Computed values

| Compound | Space group | System | Theory | Remark | Result | experimental value |
|---|---|---|---|---|---|---|
| W3As4Se12 | P31m | - | optB86b-vdW | - | computed bandgap energy 0.42 eV | - |
| FeF5 | I4_1md | - | r2SCAN+U | - | largest local moment 4.10 μ_B; spontaneous magnetization 0.00 T; energy of the lowest non-ferromagnetic order relative to the ferromagnetic state -84.2 meV per magnetic atom | - |
| ScFe | Pm-3m | - | r²SCAN | - | theoretical density 4.92 g/cm^3; energy above the convex hull of competing phases 237 meV per atom; cohesive energy 4.23 eV per atom; total DOS at the Fermi energy 1.45 per eV per atom | - |
| LaAlO3 | P-1 | - | r2SCANh | - | heat of formation -3.45 eV per atom | La2Al2O6 (R-3c): formation enthalpy -3588 kJ/mol (298 K) |
| Tl2PoTe3 | C2/m | - | r²SCAN | - | incompressibility 24 GPa | - |
| Ba2Fe3RuGe4 | C2 | - | r²SCAN | - | theoretical density 6.44 g/cm^3; energy above the convex hull of competing phases 183 meV per atom; cohesive energy 4.23 eV per atom; total DOS at the Fermi energy 0.56 per eV per atom | - |
| Ti4CoNi | F-43m | - | r²SCAN | - | incompressibility 154 GPa | - |
| MgTa2O5 | P2/c | - | r²SCAN | - | net spin moment 0.00 μ_B/atom | - |
| FePO4 | P-1 | (001) face | r²SCAN | - | E_surf 0.24 J m-2 | - |
| Mg2(BO3)(OH) | Pnma | - | r2SCAN+rVV10 | - | net spin moment 0.00 μ_B/atom | - |
| SiSeF8 | P1 | - | r2SCAN+rVV10 | - | computed E_g (direct) 6.26 eV | - |
| CuGaSe2 | P-4m2 | - | r²SCAN | - | net spin moment 0.00 μ_B/atom | - |
| Rh2InSb | Pmn2_1 | - | r²SCAN | - | net spin moment 0.00 μ_B/atom | - |
| CaHfGe2 | R-3m | - | r²SCAN | - | average volume per atom 23.6 Å³ per atom | - |
| Zr2NI2 | P-3m1 | - | rev-vdW-DF2 | - | theoretical density 6.71 g/cm^3; energy above the convex hull of competing phases 110 meV per atom; total DOS at the Fermi energy 0.35 per eV per atom | - |
| SrTa3O4 | Ama2 | - | r²SCAN | - | heat of formation -2.49 eV per atom | - |
| Mn2MoO5 | I4_1/amd | (001) face | r2SCAN+U | may be polar | E_surf 1.06 J m-2 | - |
| Na2HfS3 | C2/c | - | r2SCANh | - | computed E_g (direct) 3.33 eV; theoretical density 4.29 g/cm^3; energy above the convex hull of competing phases -193 meV per atom | - |
| LiPb4MnTa5S11 | R3m | - | r2SCAN+rVV10 | - | heat of formation -1.09 eV per atom | - |
| Cs4Mg3F10 | Cmce | - | r²SCAN | - | incompressibility 40 GPa | - |
| β'-Mo9O26 | - | - | r2SCAN+U | - | theoretical density 4.24 g/cm^3; energy above the convex hull of competing phases -1 meV per atom | - |
| Cu3AlAs2 | C2/m | - | r2SCAN+rVV10 | - | average volume per atom 16.9 Å³ per atom | - |
| RuO2 | Pbcn | (111) face | r²SCAN | - | E_surf 1.45 J m-2 | - |
| Hg2ZnO2 | C2 | - | r²SCAN | - | theoretical density 9.93 g/cm^3; energy above the convex hull of competing phases 52 meV per atom; cohesive energy 2.38 eV per atom | - |